Computed values

At the r²SCAN+D3(BJ)+SOC level, orthorhombic B₄Rh₂Ta in #71 shows an electronic density of states near the Fermi level (within about 0.2 eV) of 0.207 states/eV per atom.

At the r2SCAN level, orthorhombic Mo₃Nb₂Ti in #35 shows an electronic density of states near the Fermi level (within about 0.2 eV) of 0.966 states/eV per atom, a free-carrier plasma energy averaged over all directions of 5.973 eV and an orientation-averaged ρλ product of 7.476 10⁻¹⁶ Ω m².

At the HSE12 level, monoclinic LuO₆Sr₂W in #12 shows an electronic density of states near the Fermi level (within about 0.2 eV) of 0.213 states/eV per atom.

At the PBEsol level, hexagonal AlC₂Hf₅ in #187 shows an electronic density of states near the Fermi level (within about 0.2 eV) of 0.382 states/eV per atom, an isotropic shear modulus μ (Hill approximation) of 95.22 GPa, a Hill Young's modulus E_H of 233.6 GPa, a single-crystal elastic constant C11 of 282.1 GPa, a single-crystal elastic constant C12 of 90.03 GPa and a single-crystal elastic constant C13 of 68.38 GPa.